Calculated properties

CCSD(T) with measured sublimation enthalpies run on overall ALD reaction MoO2F2(g) + 3 CH3CH(CH3)OH(g) → Mo(s) + 3 CH3C(CH3)O(g) + 2 H2O(g) + 2 HF(g) finished: heat of reaction at 298 K (ΔH) = 0.98 eV
ωB97M-V with measured sublimation enthalpies run on net reaction Ru(CO)5(gas) + 5 O3(gas) → Ru(solid) + 5 CO2(gas) + 5 O2(gas) (remark: this method missed its lab check) finished: heat of reaction at 298 K (ΔH) = -22.50 eV
ωB97M-V with measured sublimation enthalpies run on reaction Rh(C2H4)2(acac)(g) + 23/2 O3(g) → Rh(s) + 2 C2H4(g) + 5 CO2(g) + 23/2 O2(g) + 7/2 H2O(g), acac: acetylacetonate (remark: this method missed its lab check) finished: heat of reaction at 298 K (ΔH) = -46.93 eV